Calculations on the band of the antisymmetric deformation of CH3 bonded to Si (6 modes per cell) at the reacting site before the step O-SiMe3* + AlMe3 → O-AlMe2* + SiMe4 (earlier: SiMe3(NMe2) binds at O-H and loses NMe2 as HNMe2) on hydroxyl-covered (0001) face of alpha-Al2O3 with 15.3 bridged OH groups/nm² (in-plane cell area of 1.4 nm²) with GGA-PBEsol (remark: such values missed their lab check in r2SCAN+rVV10) yield an intensity-weighted band centre (harmonic) of 1418 cm⁻¹.
Calculations on a single Bi adatom on Au(111) with transition-state theory on RPBE with r2SCAN+rVV10's prefactor (remark: the same calculation in r2SCAN+rVV10 missed its lab check on barriers; only a scale, as the barrier is under 3 kT) yield a k_hop per path along the easiest direction (T = 400 °C) of 1.3e+11 s⁻¹.
Calculations on an O atom (bonded to 3 In and 1 Ga at 2.04 to 2.29 Å) in non-crystalline In–Ga–Zn oxide with [In]:[Ga]:[Zn] = 2:1:2 (pristine, quenched model 7) with r2SCAN with semicore states (remark: such values missed their lab check; a learned potential made the glass) yield a ¹⁷O quadrupole coupling constant (C_Q) of -2.85 MHz.
Calculations on the etch step (*Si)(*SiH)2SiH + F2(g) → (*Si)(*SiH)SiHF + *SiHF (F2 breaking the Si-Si chain bond) on H-terminated Si(110) (one H per surface Si atom) (simulation cell of 1.25 nm²) with r2SCAN+rVV10 (remark: not checked against measurements; the molecule's second half may instead land elsewhere or escape) yield a ΔE (separated reactants → product) of -6.88 eV.
With r2SCAN-D4//ωB97X-D3(BJ), we obtain for the gas-phase abstraction Al(CH3CH(CH3)O)(CH3)2 + CF3 → Al(CH3C(CH3)O)(CH3)2 + CHF3 a ΔH_rxn at 298 K of -57.6 kJ mol⁻¹.
Calculations on Pt on Mg's site in MgO in Fm-3m (charge -2) with r2SCAN meta-GGA yield a ⟨q_Bader⟩ over 2 O atoms at 2.0 Å from the defect centre of -1.45 e, a net atomic charge from Bader analysis for one Mg atom 2.3 Å from the center of the defect of 1.62 e, a ⟨q_Bader⟩ over 2 O atoms at 2.6 Å from the defect centre of -1.61 e, a ⟨q_Bader⟩ over 4 Mg atoms at 2.6 Å from the defect centre of 1.67 e, a ⟨q_Bader⟩ over 2 O atoms at 3.0 Å from the defect centre of -1.64 e and a ⟨q_Bader⟩ over 2 O atoms at 3.1 Å from the defect centre of -1.67 e.
Calculations on an O atom (neighbours Ga at 1.83 Å (which has 4 O), Ga at 1.89 Å (4 O), Zn at 2.18 Å (5 O), In at 2.50 Å (6 O); 3.86 Å from the defect) at an O vacancy (charge +2; the missing O was bonded to 3 Ga; nearest metals Ga at 1.9 Å, Ga at 2.1 Å, Ga at 2.4 Å, Ga at 3.3 Å and Ga at 3.3 Å) in amorphous In-Ga-Zn oxide (In:Ga:Zn = 1:3:2) (1 eV broadening, energy scale calibrated to ZnO's measured peak) with r2SCAN with a full core hole (remark: not checked against measurements; a learned potential made the glass; includes a lasting rearrangement of the glass) yield an O K-edge XAS peak cross-section (1st of 3 peaks) of 1.18 Mb, an O K-edge XAS intensity at the top of peak 2 of 3 (as a cross section) of 0.92 Mb and a σ_peak (O K-edge XAS, peak 3 of 3) of 0.70 Mb.
Calculations on a top In atom (originally bonded to 6 F) carrying 1 DME (DME = 1,2-dimethoxyethane) on (01-12) surface of InF3 (surface area of 1.17 nm² per cell) with r2SCAN+rVV10 yield a Bader charge on In of 2.23 e, a total ligand charge by Bader partitioning of 0.14 e, an In atom outward displacement of 0.15 angstrom, a minimum bond length of the In atom to the surface of 2.08 angstrom and a number of remaining In–surface bonds of 6.
With r2SCAN meta-GGA, we obtain for an O atom (bonded to 2 In, 1 Ga and 1 Zn; to 1 In, 1 Ga and 1 Zn without the defect; 2.96 Å from the defect) at an O vacancy holding two H (charge +2; as one H on metal and a hydroxyl; the missing O was bonded to 4 In; nearest metals In at 2.1 Å, In at 2.5 Å, In at 2.6 Å, In at 3.1 Å and In at 3.7 Å) in non-crystalline In–Ga–Zn oxide with [In]:[Ga]:[Zn] = 3:1:1 (remark: such values missed their lab check; a learned potential made the glass; the sign means little, as η is near 1) a ¹⁷O quadrupole coupling constant (C_Q) of -2.63 MHz and an electric-field-gradient (EFG) asymmetry η of 0.93.
Calculations on an O atom (neighbours Ga at 1.98 Å (which has 5 O), Ga at 2.05 Å (4 O), In at 2.08 Å (3 O); 2.33 Å from the defect) at an O vacancy with one H 2.5 Å away (charge 0; as H on metal; the missing O was bonded to 1 In, 1 Ga and 1 Zn; the metals nearest to the vacant site are In at 2.0 Å, Zn at 2.2 Å, In at 2.6 Å, Ga at 3.1 Å and Zn at 3.1 Å) in low-density amorphous InGaZnO4 (5.24 g/cm³) with r2SCAN meta-GGA (remark: a learned potential made the glass; this form is never the stable one in HSE06) yield a l = 0 component of the spin population in the atom's PAW augmentation sphere of 0.002 electrons and a spin-up minus spin-down p occupancy of the atom's PAW sphere of 0.058 electrons.
Calculations on a supported Pd5 cluster on low-cristobalite SiO2(101) covered with OSiMe3 at 2.4 groups/nm² and OH at 2.4 groups/nm² (putative global minimum, unreacted with the surface) with r2SCAN+rVV10 (remark: this method missed its lab check; an atom lies within the surface) yield a cluster binding energy per atom with respect to atoms in vacuum (> 0 if bound) of 2.54 eV.
With BEEF-vdW on rev-vdW-DF2 geometries, we obtain for an ordered monolayer of the phosphonic acid C11H25O4P (R-PO(OH)2 → RPO3H* + ½ H2, R = 11-hydroxyundecyl) on bare (111)-oriented nickel surface (1-molecule cell, 3.85 molecules/nm²) (remark: not checked against measurements) a monolayer formation energy per molecule from the uncoated substrate and the vapor (negative values favorable) of -1.42 eV and a work function of the surface without the monolayer of 5.28 eV.
Calculations on a Ba-on-In substitution (Ba_In) in ordered In0.25Al0.75P in P-43m (chemically ordered alloy) with HSE06 hybrid DFT (remark: a further charge may be stable; not checked against measurements) yield a q_min (lowest stable charge state) of -1 e.
With rev-vdW-DF2, we obtain for the MoSi2(110) surface step MoOI2(a) → MoOI(a) + I(a) (tetragonal phase, Mo/Si-terminated) (remark: this method puts whole depositions too far uphill) a ΔE_r (each adsorbed species calculated separately) of 0.36 eV.
Calculations on a La-on-Hf substitution (La_Hf) in ferroelectric orthorhombic HfO2 (charge +2, spin 3/2, about C1 symmetry, nucleus: Hf with 7 O at 2.01 to 2.21 Å, 2.19 Å from the atom with the most spin) with DD-PBE0 on HSE06 geometries (remark: a lower, rearranged state exists; the ground state is unsure; the defect's images may have set the spin's place; the electron may be partly the host's own) yield a Voronoi spin population of the atom of -0.023 electrons.
With r2SCAN+rVV10, we obtain for the band of the rock of CH3 bonded to C (mixed with the twist of CH2 bonded to C and Zn; wag of CH2 bonded to C and Zn; the 4th highest in wavenumber of 4 such; 2 modes per cell) at the reacting site after the step ZnEt2 → ZnEt* + Et* on bare Ru(0001) (1.0 nm² cell) (remark: the product may have lower forms) a fraction of the band's vibrational character from the assigned motion of 51 %.
With DD-PBE0 on HSE06 geometries, we obtain for a Mn-on-Hf substitution (Mn_Hf) in hafnon (HfSiO4) (charge +1, spin 2, about Cs symmetry, nucleus: O with 1 Si at 1.64 Å, 1 Mn at 1.89 Å and 1 Hf at 2.19 Å, 1.89 Å from the atom with the most spin, mean of 2 alike) (remark: the ground state is unsure; the sign means little, as η is near 1) a ¹⁷O quadrupole coupling constant of 5.77 MHz.
Calculations on an O atom (bonded to 2 In and 2 Zn at 1.98 to 2.37 Å) in a-In-Zn-O (cation ratio In:Zn = 1:3) (pristine, quenched model 6) with r2SCAN with semicore states (remark: such values missed their lab check; a learned potential made the glass) yield a ¹⁷O quadrupole coupling constant (C_Q) of -2.39 MHz.
With ωB97M-V//ωB97X-D3(BJ), we obtain for the vapor-phase conversion of Pt(CH3)2(CO)2 into PtH(CH3)2I(CO)2 via HI oxidative addition an Eckart transmission coefficient for the highest-energy transition state at 100 °C of 1.1, an Eckart transmission coefficient for the highest-energy transition state at 200 °C of 1.1, an Eckart transmission coefficient for the highest-energy transition state at 300 °C of 1 and an Eckart transmission coefficient for the highest-energy transition state at 400 °C of 1.
With r2SCAN meta-GGA, we obtain for an O atom (bonded to 2 Ga and 1 Zn; 3.77 Å from the defect) at interstitial H (charge -1; as a hydroxyl; nearest metals Ga at 2.5 Å, Zn at 2.6 Å, Zn at 2.7 Å, Ga at 2.7 Å and Ga at 3.6 Å) in a-Ga-Zn-O (cation ratio Ga:Zn = 1:1) (remark: not checked against measurements; a learned potential made the glass; metals trap two of the electrons; includes a lasting rearrangement of the glass; without the cell's charged background, about 0.2 eV higher per unit of positive charge; with the core hole its sign may differ) a ΔE_B(O 1s, initial state) with respect to the pristine-film O average of 0.25 eV and an O 1s binding energy shift without final-state effects, relative to the same atom in the absence of the defect of 0.04 eV.
With RPBE//rev-vdW-DF2, we obtain for the elementary step Al(CH3)2Cl* → Al(CH3)Cl* + CH3* over the Al/Ir termination of IrAl(110) after deposition of 3.9 Al atoms per nm² (in-plane cell area 1.02 nm²) (remark: it may split as it lands; the saddle is mainly another motion than the bond's breaking; further bonds break past the saddle) a forward barrier E_a,fwd, referenced to the adsorbed reactant of 0.62 eV.
Calculations on an O atom (bonded to 1 Ga and 3 Zn; to 3 Zn without the defect; 2.90 Å from the defect) at interstitial H (charge -1; as H on metal; nearest metals Zn at 1.7 Å, Zn at 1.8 Å, Zn at 2.9 Å, Zn at 3.0 Å and Ga at 3.1 Å) in amorphous Ga-Zn oxide (Ga:Zn = 1:5) with LAK on r2SCAN geometries (remark: such values missed their lab check; a learned potential made the glass; usually not the lowest form at this charge) yield a ¹⁷O quadrupole coupling constant (C_Q) of -1.56 MHz.
Calculations on an O atom (bonded to 3 In and 1 Ga; 3.57 Å from the defect) at an O vacancy holding one H (charge -1; as H on metal; the missing O was bonded to 1 In and 2 Zn; nearest metals Zn at 1.7 Å, Zn at 1.9 Å, In at 2.3 Å, Ga at 3.3 Å and Ga at 3.7 Å) in non-crystalline In–Ga–Zn oxide with [In]:[Ga]:[Zn] = 1:2:1 with LAK on r2SCAN geometries (remark: such values missed their lab check; a learned potential made the glass; metals trap two of the electrons, and in HSE06 such forms are almost never as stable as charge +1) yield a ¹⁷O quadrupole coupling constant (C_Q) of 1.80 MHz.
With r2SCAN ΔSCF on r2SCAN+rVV10 geometries, we obtain for a surface Pt atom (bonded to 9 Pt, and to Cl of the adsorbate; level with the adsorbate-free surface's top heavy atom; one of 4 alike) beside the adsorbed product of the step TaCl5 → TaCl4* + Cl* on bare (111)-oriented platinum surface (areal coverage of 0.94 per square nanometer) (remark: its lab check passed, but had no case like this; the program warned about the relaxation's electronic state; the product may have lower forms) a binding energy of the Pt 4f7/2 photoemission line (zero at the Fermi level, calibrated using one measured line) of 71.00 eV, a ΔE_B(Pt 4f7/2) relative to the substrate line of -0.06 eV, a Pt 4f7/2 BE shift from the substrate line (initial-state part only) of -0.19 eV and a final-state component of the Pt 4f7/2 CLS (referenced to the substrate line) of 0.13 eV.